Relaxed structures from a DFT study of the reaction SiH3N(CH3)2* → SiH2N(CH3)2* + H* on Si-terminated TaSi2(10-12) precovered with 7.9 CH3O per nm²

They can include metastable forms and reference structures, such as a clean host or a free molecule. Learned potentials proposed many of the starting structures, and made any amorphous part.

A slab (C12H36O12Si60Ta27), relaxed in rev-vdW-DF2 with the first 45 atoms held:
147
Lattice="14.3049 0 0 -4.6427 10.6756 0 0 0 25" pbc="T T F"
Si 10.787 1.638 6
Si 6.519 2.264 6.038
Si -0.298 5.197 6
Si 9.74 5.822 6.038
Si 2.923 8.755 6
Si -1.344 9.381 6.038
Si 13.721 0.529 6.488
Si 2.636 4.087 6.488
Si 5.857 7.646 6.488
Ta 8.317 0.564 6.88
Si 4.068 1.101 6.86
Ta 11.538 4.123 6.88
Si 7.289 4.66 6.86
Ta 0.454 7.681 6.88
Si 10.509 8.218 6.86
Ta 0.257 3.004 7.31
Ta 3.478 6.563 7.31
Ta 6.698 10.121 7.31
Ta 1.67 0.107 7.74
Ta 4.891 3.665 7.74
Ta 8.112 7.224 7.74
Si 9.069 3.049 7.759
Si -2.015 6.607 7.759
Si 1.205 10.166 7.759
Si 12.182 1.921 8.132
Si 1.098 5.48 8.132
Si 4.319 9.038 8.132
Si 6.761 2.045 8.581
Si 2.493 2.671 8.62
Si 9.981 5.604 8.581
Si 5.714 6.229 8.62
Si -1.103 9.162 8.581
Si 8.935 9.788 8.62
Si 9.695 0.936 9.069
Si -1.389 4.494 9.069
Si 1.831 8.053 9.069
Si 0.042 1.508 9.442
Si 3.263 5.067 9.442
Si 6.483 8.625 9.442
Ta 4.291 0.971 9.461
Ta 7.512 4.53 9.461
Ta 10.733 8.088 9.461
Ta 10.536 3.411 9.891
Ta -0.548 6.97 9.891
Ta 2.672 10.528 9.891
Ta 11.961 0.517 10.271
Si 5.07 3.455 10.327
Ta 0.866 4.075 10.294
Si 8.288 7.012 10.322
Ta 4.099 7.635 10.275
Si -2.805 10.58 10.344
Si 8.187 2.316 10.668
Si 11.403 5.861 10.678
Si 0.323 9.453 10.701
Si 12.802 3.088 11.119
Si 5.917 6.005 11.239
Si 4.911 10.202 11.15
Si 2.672 2.449 11.27
Si 1.675 6.666 11.265
Si 9.151 9.604 11.366
Si 8.873 4.907 11.728
Si -2.135 8.455 11.68
Si 5.68 1.385 11.761
Ta 3.478 5.002 11.972
Ta 6.695 8.542 11.99
Ta 0.251 1.456 12.073
Si 10.378 1.926 12.13
Si 2.518 9.01 12.148
Si -0.717 5.484 12.191
Ta 3.373 0.218 12.403
Ta 6.584 3.792 12.43
Ta 9.825 7.331 12.388
Ta 7.989 0.916 12.778
Ta 11.119 4.424 12.81
Si 12.063 0.282 12.862
Si 4.334 7.53 12.869
Ta 0.099 8.064 12.879
Si 1.007 3.874 12.977
Si 4.201 2.855 13.116
Si 7.459 6.381 13.14
Si -3.581 9.873 13.309
Si 12.668 2.499 13.628
Si 8.946 3.175 13.625
Si -2.238 6.698 13.645
Si 1.103 10.438 13.687
Si 5.049 9.824 13.792
O 6.71 5.234 14.211
Si 2.61 5.766 14.236
O 0.359 0.461 14.286
O 10.118 8.545 14.337
O 3.537 1.889 14.36
O 1.512 7.1 14.553
O -1.287 7.75 14.641
O 1.389 4.504 14.747
O 11.848 5.372 14.811
H 8.209 9.129 15.003
O 12.766 2.44 15.319
O 5.556 9.301 15.338
O 5.518 0.056 15.359
H 1.186 1.992 15.403
H -0.588 4.501 15.437
C 9.134 8.667 15.38
C 0.971 0.923 15.495
O 3.645 5.759 15.548
C 6.783 5.139 15.633
H 2.825 8.386 15.551
H 1.906 0.375 15.687
C 3.761 2.211 15.737
H 10.031 5.824 15.741
H 8.899 7.65 15.731
C 1.841 7.911 15.7
H 7.247 1.169 15.768
C 0.421 4.656 15.826
H 1.079 8.684 15.805
H 12.114 0.539 15.884
H 10.852 1.804 15.873
H 4.758 2.662 15.864
H 7.783 4.79 15.943
C -1.488 8.31 15.944
H 6.029 4.41 15.956
C 11.012 5.37 15.968
H -1.058 9.322 15.954
C 11.918 1.607 16.091
H 2.996 2.93 16.067
H 6.556 6.124 16.073
H 0.498 5.672 16.23
H -2.561 8.355 16.17
H 9.543 9.261 16.212
C 6.478 0.558 16.274
H 0.27 0.765 16.329
H 3.714 1.296 16.338
H 10.853 4.325 16.271
H 9.313 0.153 16.47
H 0.639 3.908 16.603
H 1.868 7.302 16.616
C 5.135 9.834 16.58
H -0.979 7.686 16.698
H 11.503 5.923 16.786
H 2.336 10.401 16.797
C 3.532 5.501 16.932
H 5.968 1.178 17.03
H 4.405 9.156 17.06
H 12.108 1.81 17.159
H 4.285 4.752 17.229
H 2.543 5.117 17.227
H 6.007 9.922 17.249
H 3.734 6.425 17.502
